First-principles data

CaCo2SiGe [I4mm, no. 107]
functional: HISS
frequency of the lowest Γ-point optical mode (negative values denote imaginary frequencies): 206.1 cm-1

Ti3Co2Ga3 [P-62m]
functional: MACE-MPA-0 (machine-learned potential)
frequency of the lowest Γ-point optical mode (negative values denote imaginary frequencies): 114.5 cm-1

GeO [P6_3mc, no. 186]
functional: DD-RSH-CAM
calculated electronic band gap: 2.61 eV

Ag2CdGeSeTe3 [Cm, no. 8], +1% strain applied along the [100] axis
functional: vdW-DF-C09
strain energy: 0.335 meV/atom
longitudinal stress in uniaxial tension (+) or compression (−): 0.324 GPa

α-Sn [Fd-3m, no. 227]
functional: PET-OMAD-S (machine-learned potential)
modulus of rigidity (Hill average): 18.45 GPa
Hill Young's modulus E_H: 48.25 GPa
stiffness matrix element C11: 57.81 GPa
stiffness matrix element C12: 33.85 GPa
stiffness matrix element C44: 24.65 GPa
maximum phonon frequency at Γ (simulation cell): 183.2 cm-1
experimental value: C11 = 69 GPa (cubic, single crystal), C12 = 29.3 GPa (gray tin, 300 K), C44 = 36 GPa (gray tin (α), single crystal); Sn (body-centred tetragonal, I41/amd): Young's modulus = 55 GPa; Sn (β (tetragonal), I41/amd): shear modulus = 20.6 GPa

MgNi3B [Pm-3m, no. 221]
functional: PBEsol+DMFT
maximum long-time d-shell magnetic moment in the paramagnetic phase: 0.082 μ_B
largest unscreened (instantaneous) d-shell local moment: 0.976 μ_B
QP mass enhancement: 1.311

LaScO2S [P4mm, no. 99]
functional: GGA-PBEsol
stiffness matrix element C13: 71.42 GPa
stiffness matrix element C33: 111.5 GPa
stiffness matrix element C44: 21.35 GPa
VRH Poisson's ratio: 0.329
longitudinal sound speed in the polycrystalline material: 5.707 km s⁻¹
isotropic aggregate V_S: 2.880 km s⁻¹

Cs2LuAgBr6 [Fm-3m, no. 225]
functional: HSE06 hybrid DFT
calculated smallest valence-to-conduction band gap at the same k-point: 4.592 eV

Ba2CuZnO4 [P4/mmm, no. 123]
functional: r2SCAN meta-GGA
mean atomic volume: 17.5 Å3/atom

Cd2SnSe2S2 [Fmm2]
functional: r2SCAN meta-GGA
average distance between S and its 3 nearest neighbours: 2.507 Å

Pd2Ag2Al [I4/mmm]
functional: PET-OMat-S (machine-learned potential)
ΔH_f: -0.49 eV atom⁻¹

BaCuIn [P-6m2, no. 187]
functional: r2SCAN+rVV10
ΔH_f: -0.24 eV atom⁻¹